First-principles data

With TM, we obtain for Pd<sub>3</sub>In<sub>7</sub> in No. 229 (+2.4% uniaxial strain along [001]) (remark: doubtful) a density of states within about 0.4 eV of the Fermi level of 0.298 states/eV per atom. With DFT-PBEsol, we obtain for YIrAgAl<sub>5</sub> in No. 12 (+2% uniaxial strain along [010]) a density of states within about 0.4 eV of the Fermi level of 0.346 states/eV per atom, an energy relative to the unstrained cell of 2.637 meV/atom and a uniaxial stress, positive in tension of 2.248 GPa.